Simulation summary

Calculations on cubic BaLaAl2O6 [Fm-3m] with MS-B86bl yield a density of states N(E) averaged over approximately EF ± 0.4 eV of 0.623 states/eV per atom.
Calculations on cadmium replacing aluminum (CdAl) (site 1 of 3) in orthorhombic Ca2Pt3CuAl4 [C222] (1 in 12) with HSE06 hybrid DFT yield a density of states N(E) averaged over approximately EF ± 0.4 eV of 0.361 states/eV per atom.
With HSE06 hybrid DFT, we obtain for monoclinic Ag5Al7 [P2/m] a density of states N(E) averaged over approximately EF ± 0.4 eV of 0.297 states/eV per atom.
With rev-vdW-DF2, we obtain for a neutral N interstitial in Hf2MoN3 [P-6m2] (48-atom cell) a density of states N(E) averaged over approximately EF ± 0.4 eV of 0.368 states/eV per atom.